Formula & Case & Method & Remark & Result \\
\hline
(101)-oriented alpha-cristobalite SiO$_{2}$ with 4.9 Q3 Si-OH surface sites per nm² & band of the rock of CH3 bonded to C (mixed with the Hf-N stretch of N bonded to two C and Hf; symmetric N-C stretch of CH2 bonded to C and N; the 5th highest in wavenumber of 7 such; one mode per cell) at the reacting site after the step O-H* + Hf(NEt2)4 → O-Hf(NEt2)3* + HNEt2, in-plane cell area of 1.6 nm² & DFT-PBEsol & not checked against measurements; the product may have lower forms; rough, from few k-points & in-plane infrared intensity I$_{x}$ + I$_{y}$ per cell 21 km/mol \\
Si(110) covered with hydrogen except at the reacting site & band of the Ge-Si stretch of SiH3 bonded to Ge (one mode per cell) at the reacting site after the step Si2H6(g) → SiH3* + SiH3* (at two bonded surface atoms (bare Si and bare Ge)), in-plane cell area of 1.3 nm² & DFT-PBEsol & not checked against measurements; the product may have lower forms; less sure, as it couples to atoms that were held; rough, from few k-points & in-plane infrared intensity I$_{x}$ + I$_{y}$ per cell 0.4 km/mol \\
a-InGaZnO$_{4}$ (6.9 OH/nm²) & band of the rock of CH3 bonded to Si (mixed with the antisymmetric Si-C stretch of CH3 bonded to Si; the 3rd highest in wavenumber of 3 such; one mode per cell) at the reacting site before the step O-H* + O-SiMe2(NMe2)* → (O)2SiMe2* + HNMe2 (earlier: SiMe2(NMe2)2 binds at O-H and loses NMe2 as HNMe2), in-plane cell area of 1.2 nm² & rev-vdW-DF2 & not checked against measurements; one small patch, and a learned potential made the glass & out-of-plane IR intensity per cell 0.4 km/mol \\
OH-terminated α-Al$_{2}$O$_{3}$(0001) with 15.3 bridging OH nm⁻² & band of the bend of OH bonded to two Al (the 2nd highest in wavenumber of 7 such; 2 modes per cell) at the reacting site before the step O-H* + (O)2MoF4* → (O)3MoF3* + HF (earlier: MoF6 binds at O-H and loses F as HF, then the grafted group loses F as HF to another O-H), in-plane cell area of 1.4 nm² & DFT-PBEsol & not checked against measurements; rough, from few k-points & in-plane infrared intensity I$_{x}$ + I$_{y}$ per cell 370 km/mol \\
hydroxylated monoclinic HfO2(001), with 7.6 bridging OH per nm² & band of the bend of OH bonded to two Hf (the highest in wavenumber of 3 such; 4 modes per cell), 1.1 nm² cell & rev-vdW-DF2 & not checked against measurements & out-of-plane IR intensity per cell 3.1 km/mol \\
bare Ir(111) & band of the Ir-C stretch of CH2 bonded to C and Ir (one mode per cell) at the reacting site before the step ZnEt* → Zn* + Et* (earlier: ZnEt2 dissociates at its bond to Et), 1.0 nm² cell & rev-vdW-DF2 & not checked against measurements & out-of-plane IR intensity per cell 0.2 km/mol \\
NH$_{2}$/NH-terminated β-Si$_{3}$N$_{4}$(0001) (6.0 NH$_{2}$ nm⁻², 6.0 NH nm⁻²) & band of the symmetric N-H stretch of weakly hydrogen-bonded NH2 bonded to Si (2 modes per cell) at the reacting site after the step N-H* + HfBr4 → N-HfBr3* + HBr, in-plane cell area of 1.5 nm² & r2SCAN+rVV10 & not checked against measurements; the product may have lower forms & out-of-plane IR intensity per cell 29 km/mol \\
dimerized Ge(100) slab (2×1 reconstruction, one terminal H per dimer atom) & band of the Ge-N stretch of N bonded to two C and Ge (mixed with the motion of the slab's own bonds; the lower in wavenumber of 2 such; one mode per cell) at the reacting site after the step Ge-H* + Hf(NEtMe)4 → Ge-NEtMe* + HfH(NEtMe)3, in-plane cell area of 1.3 nm² & DFT-PBEsol & not checked against measurements; the product may have lower forms & out-of-plane IR intensity per cell 2.2 km/mol \\
adsorbate-free Ru(0001) & band of the O-C stretch of CH bonded to two C and O (mixed with the C-C stretch of CH3 bonded to C; rock of CH3 bonded to C; one mode per cell) at the reacting site after the step AlMe2(OiPr) → AlMe(OiPr)* + Me*, in-plane cell area of 1.0 nm² & DFT-PBEsol & not checked against measurements; the product may have lower forms & out-of-plane IR intensity per cell 12 km/mol \\
AlN(10$\bar{1}$0) surface with each top-layer Al capped by one OH and each top-layer N by one H & band of the antisymmetric Hf-N stretch of N bonded to two C and Hf (mixed with the rock of CH3 bonded to N; skeletal bend at N bonded to two C and Hf; 2 modes per cell) at the reacting site after the step O-H* + Hf(NMe2)4 → O-Hf(NMe2)3* + HNMe2, in-plane cell area of 0.9 nm² & rev-vdW-DF2 & not checked against measurements; the product may have lower forms & out-of-plane IR intensity per cell 2.5 km/mol \\